Calculated properties

Calculations on the etch step HF(g) → F (on 1 Zn) + H (on 1 S), with the surface's Zn-S parted (HF splitting its H-F bond, starting over Zn and S) on clean zb ZnS(110) slab (surface unit cell of 1.22 nm²) with RPBE//r2SCAN+rVV10 (remark: not checked against measurements) yield a reactant adsorption energy before reaction (negative means binding) of -0.23 eV and an overall reaction energy of the same dissociative step from non-interacting reactants to the most stable final state found (which may not be bonded as written) of 0.44 eV.
Calculations on a substrate-free ultrathin HfO2 film (polar orthorhombic Pmn21 parent phase, (101) orientation, 6 cation layers) (indexed to 3.4 Å × 5.1 Å × 3.8 Å, 2 H2O on each surface per 26 Å² of cell area, surfaces labelled according to the as-cut polarization) with r2SCAN+rVV10 (remark: not checked against measurements; the film left that phase as it relaxed, and what it became depends on the search) yield a layer-averaged cation Bader charge (cation layer 1, numbered from the positive face of the polarisation) of 2.66 e, a layer-averaged cation Bader charge (cation layer 2, numbered from the positive face of the polarisation) of 2.66 e, a layer-averaged cation Bader charge (cation layer 3, numbered from the positive face of the polarisation) of 2.66 e, a layer-averaged cation Bader charge (cation layer 4, numbered from the positive face of the polarisation) of 2.66 e, a layer-averaged cation Bader charge (cation layer 5, numbered from the positive face of the polarisation) of 2.66 e and a layer-averaged cation Bader charge (cation layer 6, numbered from the positive face of the polarisation) of 2.66 e.
Calculations on the reaction Ni(dmap)2* → Ni(dmap)* + dmap* on Al/Ni-terminated NiAl(110) precovered with 12.2 Al per nm² (1.64 nm² cell, dmap: 1-dimethylamino-2-propoxide) with harmonic transition-state theory on r2SCAN+rVV10//rev-vdW-DF2 (remark: the same calculation in rev-vdW-DF2 missed its lab check on clean surfaces' barriers; the saddle is mainly another motion than the bond's breaking; may be too fast, as any rise to the separated fragments isn't counted; DFT didn't follow the whole path; further bonds break past the saddle) yield a log10 of the rate constant of the forward reaction in s⁻¹ at 200 °C of 11.5, a log10 of the rate constant of the forward reaction in s⁻¹ at 300 °C of 11.8, a log10 of the rate constant of the forward reaction in s⁻¹ at 400 °C of 11.9 and a log10 of the reaction probability per incident gas molecule at 300 °C of 0.0.
Calculations on [Sn(NH2OH)(H2O)4]²⁺(aq) (roughly square pyramidal, singlet, ligand bound by 1 O on N, protonated at amine N; ligand, in any protonation state: hydroxylamine) with B3LYP-D4/C-PCM with no outer waters yield a distance from the most positive H to its bonded O atom of 0.973 Å, a zero-point energy of 365.9 kJ/mol and a coordination number of the Sn center of 5.
Calculations on single-atom C on monolayer h-BN with transition-state theory on HSE06//r2SCAN+rVV10 with r2SCAN+rVV10's prefactor (remark: the same calculation in r2SCAN+rVV10 missed its lab check on barriers; the adatom is metastable, as it's lower once it enters or rearranges the surface; assumes that the spin changes freely along the path) yield a single-path hopping rate in the most favourable direction at 25 °C of 86 s⁻¹, a single-path hopping rate in the most favourable direction at 100 °C of 12000 s⁻¹, a single-path hopping rate in the most favourable direction at 250 °C of 3.3e+06 s⁻¹ and a single-path hopping rate in the most favourable direction at 400 °C of 7.3e+07 s⁻¹.
With DFT (r2SCAN), we obtain for the C-Mg pair (CAl–MgAl) in α-Al2O3 (space group R-3c) (charge -1, C1 symmetry, local vibrational mode: the highest of 2, mainly a stretch of O-C) (remark: its lab check passed, but had no case like this) a ν_harm of 1130 cm⁻¹, a harmonic vibrational wavenumber after ¹²C → ¹³C isotopic substitution of the defect's C of 1099 cm⁻¹ and a harmonic vibrational frequency with ¹⁸O substituted for ¹⁶O at an O site 1.37 Å from the defect C atom of 1118 cm⁻¹.
With LAK on r2SCAN geometries, we obtain for an O atom (bonded to 1 In and 3 Ga at 1.87 to 2.31 Å) in amorphous In-Ga oxide (In:Ga = 1:2) (defect-free, quenched sample 3) (remark: such values missed their lab check; a learned potential made the glass) a ¹⁷O C_Q of -3.04 MHz.
With r2SCAN ΔSCF on r2SCAN+rVV10 geometries, we obtain for a Cl atom (bonded to Ta, and to Ga of the surface; one of 4 alike) of intact adsorbed TaCl5 on clean GaN(10-10) (areal coverage of 1.01 per square nanometer) (remark: not checked against measurements; partly dissociated, with a bond stretched by over 18%) a Cl 2p3/2 CLS relative to gas-phase TaCl5 (Cl bonded to Ta, averaged over 5 atoms) of -1.90 eV, an initial-state Cl 2p3/2 core-level shift vs. Cl bonded to Ta in gas-phase TaCl5, averaged over 5 such atoms of -0.46 eV and a core-hole screening (final-state) term of the Cl 2p3/2 shift relative to Cl bonded to Ta in gaseous TaCl5, a 5-atom average of -1.44 eV.
Calculations on an adsorbed W monomer on a pseudomorphic Ag double layer on Mo(110) with r2SCAN+rVV10 (remark: the adatom is metastable, as it's lower once it enters or rearranges the surface; the added element's arrangement is assumed) yield an energy change for site exchange with a surface atom of -1.230 eV.
With r2SCAN+rVV10 on rev-vdW-DF2 geometries, we obtain for an ordered monolayer of the carboxylic acid C9H18O2 (R-COOH → RCOO* + ½ H2, R = octyl) on clean TiC(100) surface (remark: not checked against measurements; a small difference, which magnifies errors) an incremental reaction energy per added molecule (3.57 → 4.29 nm⁻², negative if exothermic) of -1.7 eV and an incremental reaction energy per added molecule (4.29 → 5.36 nm⁻², negative if exothermic) of -1.3 eV.
With r2SCAN+rVV10, we obtain for the band of the O-H stretch of hydrogen-bonded OH bonded to three La (one mode per cell) at the reacting site after the step O-H* + MoO2Cl2 → O-MoO2Cl* + HCl on hydroxyl-covered (0001) facet of hexagonal-phase La2O3 (10.0 OH/nm²) (1.2 nm² supercell) (remark: such values missed their lab check in r2SCAN+rVV10; one of several forms of this termination; the product may have lower forms) a ν̃_harm of 3743 cm⁻¹ and a harmonic frequency of the deuterated isotopologue (D replacing H) of 2725 cm⁻¹.
With LAK on r2SCAN geometries, we obtain for an O atom (neighbours In at 2.15 Å (which has 6 O), In at 2.17 Å (5 O), In at 2.28 Å (6 O), In at 2.37 Å (5 O); 2.5 Å from the defect) at an O vacancy (charge +2; the missing O was bonded to 3 In; nearest metals In at 2.3 Å, In at 2.7 Å, In at 2.8 Å, Zn at 2.9 Å and Zn at 3.0 Å) in amorphous oxide of In and Zn in the atomic ratio 2:1 (remark: such values missed their lab check; a learned potential made the glass; includes a lasting rearrangement of the glass) a ¹⁷O C_Q of 3.14 MHz and an EFG tensor asymmetry of 0.68.
With DFT-PBEsol, we obtain for the antipolar Pbca phase of ZrO2 with Ge and Ce substituted on 3.12% and 3.12% of the cation sites, respectively (σ = 0, single SQS configuration, Zr30GeCeO64) (remark: not checked against measurements) an E − E_Pca2_1 of 5.4 meV per formula unit.
Calculations on a Cu-on-Si substitution (CuSi) in zinc-blende SiC (3C polytype, charge -2, spin 1/2, about C1 symmetry, nucleus: C with 3 Si at 1.81 to 1.84 Å and 1 Cu at 2.01 Å, 2.01 Å from the atom with the most spin) with hybrid DFT (HSE06) yield an isotropic ¹³C hyperfine coupling constant of 38.2 MHz, a b(¹³C) (where A∥ = a + 2b) of 14.7 MHz, a spin density integrated over the atom's Voronoi cell of 0.149 electrons, a s-orbital spin population in the atom's PAW sphere of 0.008 electrons and a PAW-sphere p spin population of the atom of 0.078 electrons.
Calculations on one In atom on free-standing monolayer 1H-WSe2 with one W vacancy with rev-vdW-DF2 on r2SCAN+rVV10 geometries (remark: the same calculation in r2SCAN+rVV10 missed its lab check) yield an E_TS for penetration vs. adatom on the pristine sheet of -1.21 eV.
Calculations on ZrO2 in the tetragonal P42/nmc structure with Y replacing 6.25% of the cations and H replacing 3.12% of the anions (σ = 0, single SQS configuration, Zr30Y2O62H2) with HSE06 on r2SCAN+rVV10 geometries (remark: not checked against measurements) yield a calculated VBM–CBM gap (counting any defect levels) of 5.4 eV.
Calculations on the Hf(CH3O)3(HCHO) + OH abstraction channel of the gas-phase O + Hf(CH3O)4 reaction with r2SCAN-D4//ωB97X-D3(BJ) (remark: the same calculation in ωB97M-V missed its lab check on activation energies; the saddle lies below the separated products) yield a TS enthalpy relative to isolated reactants (triplet surface, T = 298 K) of -63.0 kJ/mol.
Calculations on a P-on-O substitution (PO) in cassiterite (SnO2) (q = +3, P relaxed into a vacancy–P_i-like complex, phonon–electron scattering omitted, n_def = 1 × 10^20 cm^-3, directional avg.) with HSE06 (partly with r2SCAN force constants) + T-matrix and Boltzmann transport (remark: the same calculation in r2SCAN missed its lab check on dopants that give free carriers; the defect's scattering is probably a little low) yield a thermal conductivity (lattice part, 200 K) of 27.5 W/m-K, a thermal conductivity (lattice part, 400 K) of 17.3 W/m-K and a thermal conductivity (lattice part, 600 K) of 12.9 W/m-K.
Calculations on TaSi2 deposition on Si-terminated TaSi2(10-12) by thermal ALD with alternating exposures to Ta((CH3)3CN)(N(CH3)2)3 (first) and SiH4 (doses: 10 Pa for 2 s then 100 Pa for 10 s, with 5 s purges) with a mean-field microkinetic model on r2SCAN+rVV10//rev-vdW-DF2 (worse than guessing on published processes) (remark: this model missed its lab check; growth from the precursor alone may be false; the model has no sink for the precursor's carbon, so any that stays limits growth; saturation is unsure, as dense layers rebuild the surface; no growth of TaSi2, with solid Si3N4 favoured; that may be false, as this functional puts deposition too far uphill) yield a net Si GPC at 100 °C of 0.00 atoms/nm² and a net Ta GPC at 100 °C of 0.00 atoms/nm².
Calculations on the breaking of the Si-O bond in a cluster model of SiO2, SiF3-OSi(OH)3, by aqueous H2O2 along a pathway that preserves the latter's O-O bond (3 added explicit waters, c(etchant) = 1 mol/L, along the associative path) with ωB97M-V/SMD//B3LYP-D4 (remark: this method missed its lab check; the change with temperature is unreliable) yield an effective activation Gibbs energy at 80 °C (maximum rise above the lowest preceding minimum, reactants included) of 69.2 kJ/mol and a log10 of the pseudo-first-order Eyring rate constant per bond in s⁻¹ at 80 °C and 1 mol/L etchant of 2.6.
With PBEsol on HSE06 geometries, we obtain for the Ge-Ti pair (GeAl–TiAl) in AlN (charge +1, spin 1/2, about Cs symmetry, nucleus: Al with 4 N at 1.85 to 1.94 Å, 3.19 Å from the atom with the most spin, mean of 2 alike) a ²⁷Al quadrupolar coupling constant of 5.49 MHz and a spin density integrated over the atom's Voronoi cell of 0.008 electrons.
With DFT (r2SCAN), we obtain for an In atom (with a share of the trapped electrons; neighbours O at 2.10, 2.10 and 2.14 Å; nearest metal Zn at 2.59 Å; 3.96 Å from the defect) at interstitial H (charge -1; as a hydroxyl; nearest metals Zn at 2.6 Å, Zn at 2.6 Å, In at 2.6 Å, In at 2.8 Å and In at 2.8 Å) in amorphous indium gallium zinc oxide with an atomic ratio of In:Ga:Zn = 2:1:3 (remark: a learned potential made the glass; it may ionize in a larger cell; metals trap two of the electrons, and in HSE06 such forms are almost never as stable as charge +1; includes a lasting rearrangement of the glass) an excess s-electron population in the atomic sphere over that of the same atom in the absence of the defect of 0.20.
Calculations on one He atom in vitreous Hf2Si2O5N2 (at one cell's bottleneck, in a ring of 2 Hf, 6 Si, 1 N and 7 O atoms, centred 1.97 Å from the nearest atom of the undisturbed glass, closest contact He to O 2.19 Å) with transition-state theory on r2SCAN+rVV10 (remark: not checked against measurements; a learned potential made the glass; uncertain by an order of magnitude or more; a real film may be far more permeable) yield a log10 of that cell's dilute-gas permeability in mol/(m s Pa) at 25 °C of -24.1, a log10 of that cell's dilute-gas permeability in mol/(m s Pa) at 200 °C of -20.1, a log10 of that cell's dilute-gas permeability in mol/(m s Pa) at 400 °C of -18.1 and a log10 of that cell's dilute-gas permeability in mol/(m s Pa) at 900 °C of -16.0.
With DFT (r2SCAN), we obtain for an O atom (bonded to 4 In; 2.82 Å from the defect) at interstitial H (charge -1; as a hydroxyl; nearest metals Zn at 2.6 Å, In at 2.6 Å, In at 2.7 Å, In at 2.8 Å and In at 2.8 Å) in amorphous oxide of In and Zn in the atomic ratio 5:1 (remark: such values missed their lab check; a learned potential made the glass; it may ionize in a larger cell; metals trap two of the electrons, and in HSE06 such forms are almost never as stable as charge +1; includes a lasting rearrangement of the glass) a ¹⁷O C_Q of 3.71 MHz and an EFG tensor asymmetry of 0.63.
Calculations on a Zn atom (bonded to 4 O; 3.20 Å from the defect) at an O vacancy holding two H (charge 0; as two H on metals; the missing O was bonded to 3 Ga; nearest metals Ga at 2.1 Å, Ga at 2.3 Å, Ga at 2.9 Å, Zn at 3.0 Å and Ga at 3.2 Å) in amorphous indium gallium zinc oxide with an atomic ratio of In:Ga:Zn = 1:4:1 with DFT (r2SCAN) (remark: not checked against measurements; a learned potential made the glass; includes a lasting rearrangement of the glass; with the core hole its sign may differ) yield an initial-state Zn 1s binding energy relative to the average for zinc in the defect-free film of -0.08 eV and an initial-state contribution to the Zn 1s binding energy shift, referenced to the same atom with no defect present of -0.01 eV.
With optB88-vdW on rev-vdW-DF2 geometries, we obtain for an ordered monolayer of the amine C10H6F17N (R-NH2 → RNH2*, R = 1H,1H,2H,2H-perfluorodecyl) on bare Pt(111) surface (2.5 × 10¹⁴ molecules/cm², 1 per cell) (remark: not checked against measurements) an energy of reaction per attached molecule starting from the unfunctionalised substrate and the gas (negative if downhill) of -2.47 eV.
With PW6B95-D3(BJ)//ωB97X-D3(BJ), we obtain for the reactant complex of the gas-phase reaction MoO2(acac)2 + SiH3NHSiH3 → MoO2(N(SiH3)2)(acac) + Hacac (singlet; second reactant: a molecular model of an imide bridge; surface modeled: silicon nitride; Hacac: acetylacetone (enol), acac: acetylacetonate) (remark: not checked against measurements) an enthalpy relative to the separated reactants at 298 K of -35.8 kJ/mol.
With hybrid DFT (HSE06), we obtain for the Al-H pair (Al_Hf–H_i) in ordered Hf0.5Zr0.5O2 (space group Pc) (polar orthorhombic phase, Hf and Zr in alternate (001) planes, charge +1, spin 1/2, about C1 symmetry, nucleus: Hf with 7 O at 2.08 to 2.22 Å, 2.13 Å from the atom with the most spin) (remark: a lower, rearranged state exists; the isotropic part lacks core polarization) a ¹⁷⁷Hf A-tensor eigenvalue of smallest magnitude of -22.0 MHz, a ¹⁷⁷Hf HFC principal value A_ii (second largest in magnitude) of -22.8 MHz and a largest-magnitude principal value of the ¹⁷⁷Hf hyperfine tensor of -24.7 MHz.
Calculations on the gas-phase insertion Ti(CH3)2Cp2 + SiCl2 → Ti(SiCl2CH3)(CH3)Cp2 with transition-state theory with Eckart tunneling on r2SCAN-D4//ωB97X-D3(BJ) (remark: the same calculation in ωB97M-V missed its lab check on rates; overstated, as the saddle lies below the reactants; may be far slower at low pressure) yield a log10 rate constant (cm3 molecule-1 s-1, 100 °C, high-P limit) of -14.0, a log10 rate constant (cm3 molecule-1 s-1, 200 °C, high-P limit) of -14.3, a log10 rate constant (cm3 molecule-1 s-1, 300 °C, high-P limit) of -14.5 and a log10 rate constant (cm3 molecule-1 s-1, 400 °C, high-P limit) of -14.6.
Calculations on InSb (space group F-43m) (in shear on (111) along [11-2], other stresses relaxed) with DFT (r2SCAN) yield a shear modulus G at small strain of 17.9 GPa.
With DD-PBE0 on HSE06 geometries, we obtain for the Al-C pair (Al_C–C_i) in diamond (C) (charge -2, spin 1/2, about Cs symmetry, nucleus: C with 4 C at 1.44 to 1.58 Å, 2.22 Å from the atom with the most spin, mean of 2 alike) an isotropic ¹³C hyperfine coupling constant of 68.4 MHz, a b(¹³C) (where A∥ = a + 2b) of 5.27 MHz and a spin density integrated over the atom's Voronoi cell of 0.040 electrons.
With DFT (r2SCAN), we obtain for the H-O pair (H_i–O_i) in zinc-blende Si0.5Ge0.5 (space group F-43m) (alloy with ordered site occupancy, spin-only moment 0 μ_B at charge state +1, 1 μ_B at charge state 0, higher-energy metastable configuration at charge state +1) (remark: one charge is never the lowest (negative U); this method missed its lab check) a (+1/0) CTL above the VBM of 0.50 eV and a donor ionization energy (+1/0) of 0.28 eV.